DFT results

With r2SCAN on HSE06 geometries, we obtain for the Sr_Zr–Si_Zr center in m-zirconium dioxide (charge -1, spin 1/2, about C1 symmetry, nucleus: Zr with 7 O at 2.08 to 2.27 Å, 2.27 Å from the atom with the most spin) (remark: this charge is never the stable one) a quadrupolar coupling constant of ⁹¹Zr of -34.6 MHz and a Voronoi spin population of the atom of -0.015 electrons.
Calculations on the Zr_Si–Sn_Si center in alpha-quartz silica (charge +1, spin 1/2, about C1 symmetry, nucleus: Zr with 6 O at 1.89 to 2.74 Å, part of the defect, 2.33 Å from the atom with the most spin) with DD-PBE0 on HSE06 geometries yield a quadrupolar coupling constant of ⁹¹Zr of -71.6 MHz and a Voronoi spin population of the atom of -0.012 electrons.
With HSE, we obtain for Zr on Al's site next to interstitial H in alpha-Al2O3 [R-3c] (charge -2, spin 1, about C3 symmetry, nucleus: Zr with 1 H at 1.78 Å and 6 O at 2.15 to 2.26 Å, part of the defect and with the most spin) (remark: not checked against measurements) a quadrupolar coupling constant of ⁹¹Zr of 6.33 MHz and a η of 0.00.
Calculations on La on Zr's site next to Ta on Hf's site in HfZrO4 [Pc] (polar orthorhombic phase, Hf and Zr in alternate (001) planes, charge +1, spin 1/2, about C1 symmetry, nucleus: Zr with 7 O at 2.02 to 2.27 Å, 2.12 Å from the atom with the most spin) with DD-PBE0 on HSE06 geometries (remark: a lower, rearranged state exists) yield a quadrupolar coupling constant of ⁹¹Zr of 40.2 MHz and a Voronoi spin population of the atom of -0.013 electrons.
Calculations on F_O in tetragonal ZrSiO4 (zirconium silicate) [I4_1/amd] (charge 0, spin 1/2, about Cs symmetry, nucleus: Zr with 8 O at 2.12 to 2.31 Å, 3.63 Å from the atom with the most spin) with r2SCAN on HSE06 geometries (remark: not checked against measurements; this charge is never the stable one) yield a quadrupolar coupling constant of ⁹¹Zr of -23.0 MHz.
With DD-PBE0 on HSE06 geometries, we obtain for the O_i–Zr_Hf center in o-hafnia [Pca2_1] (charge -1, spin 1/2, about C1 symmetry, nucleus: Zr with 8 O at 2.05 to 2.32 Å, part of the defect, 4.3 Å from the atom with the most spin) (remark: this charge is never the stable one; the electron may be partly the host's own) a quadrupolar coupling constant of ⁹¹Zr of -20.2 MHz and a Voronoi spin population of the atom of 0.021 electrons.
With DD-PBE0 on HSE06 geometries, we obtain for the Zr_Al–Ca_Al center in wurtzite aluminum nitride (charge +1, spin 1/2, about C1 symmetry, nucleus: Zr with 4 N at 1.99 to 2.07 Å, part of the defect, 4.73 Å from the atom with the most spin) a quadrupolar coupling constant of ⁹¹Zr of -25.6 MHz and a Voronoi spin population of the atom of 0.000 electrons.